Na2CoSiO4 in C2/m by PET-OMat-S (machine-learned potential) → B0 121 GPa
2H-NbS2 in P6_3/mmc by r2SCAN+D3(BJ) → B0 54 GPa [experiment: NbS2 (phase not stated): bulk modulus = 57 GPa]
CuSnO3 in C2/m by SevenNet-l3i5 (machine-learned potential) → B0 67 GPa
FeCo2Pd4 in R-3m by PET-OMat-S (machine-learned potential) → B0 162 GPa